First-principles data

When a vanadium-on-Hf substitution in CaLa2HfO6 (R3, no. 146) (1 out of 4) is calculated with r2SCAN+D3(BJ)-ATM (remark: doubtful), the calculated largest eigenvalue gap in the neighborhood of the Fermi level is 2.038 eV.
When beta-RbCrCl3 (C2/m, no. 12) is calculated with GAM (remark: not the ground state), the maximum local spin moment is 3.785 μB.
We ran MACE-MPA-0 (machine-learned potential) on the (100) surface of LaCoO3 (Pnma) (8.0 Å film) and found that its surface formation energy is 0.82 J/m².
When the SrScPt2Zn (100) surface (I-4m2, no. 119) (d_slab = 10.4 Å) is calculated with HSE12s, the calculated band gap is 0.00 eV.
We ran r2SCAN+rVV10 on Ni2GeO4 (nickel germanate) (Fd-3m, no. 227) and found that its calculated largest eigenvalue gap in the neighborhood of the Fermi level is 2.187 eV and its calculated energy gap between occupied and unoccupied states is 2.187 eV.
When the AuPd2InSn2 (11-20) surface (P-3m1, no. 164) (d_slab = 9.1 Å) is calculated with HSE06, the workfunction is 4.63 eV.
We ran r2SCAN+SOC on the Ba2PdGe (11-20) surface (R3m, no. 160) (d_slab = 4.5 Å) and found that its workfunction is 2.65 eV.
When the Ag(Rh) defect in Y3RhSi3 (P-1, no. 2) (1 out of 4) is calculated with SOGGA11, the energy of substitution is 1.74 eV.
We ran r2SCAN on the Si(Sn) defect in hexagonal Fe3Sn (dopant: Si, 25%) and found that its electronic density of states near the Fermi level (within about 0.4 eV) is 0.552 states/eV per atom, its electron spin polarization in an energy window around E_F is -32.44 %, its net spin magnetisation per cell is 31.24 μB and its maximum local spin moment is 2.761 μB.
We ran r2SCAN+D3(BJ)-ATM on the KCuS (001) surface (Pnma, no. 62) (d_slab = 6.2 Å) and found that its electron affinity is 1.10 eV.
We ran r2SCAN on Na2AcYSe4 (P2/m) and found that its unit-cell parameter a is 7.390 Å, its unit cell dimension b is 4.318 Å and its cell parameter along the c axis is 7.503 Å.
We ran r2SCAN on the Vac(Cu) (q = 0) defect (6-fold site) in YCu7O12 (Im-3, no. 204) (40 atoms/cell) and found that its average nearest-neighbor outward relaxation at the defect site is 0.090 Å and its maximum atomic displacement in the host lattice is 0.270 Å.
We ran r2SCAN+D3(BJ) on HfZrTaSe6 (Cm, no. 8) and found that its mean bond length at the Se site for 3-fold coordination is 2.648 Å.
When the Na(Pt) defect in Pt2Al3 (P-3m1, no. 164) (1 out of 18) is calculated with rev-vdW-DF2 (remark: doubtful: it includes the strain energy of another functional's geometry), the energy of substitution is 4.14 eV.
When the Cl(O) defect (next to 1 Cd, 2 Mg and 1 Sn) in Mg3CdSn2O8 (Imm2, no. 44) (1 out of 16) is calculated with MACE-MPA-0 (machine-learned potential), the energy of substitution is 2.49 eV.
We ran r2SCAN on SrSnF6 (Fm-3m, no. 225) and found that its ΔE_f is -3.32 eV per atom.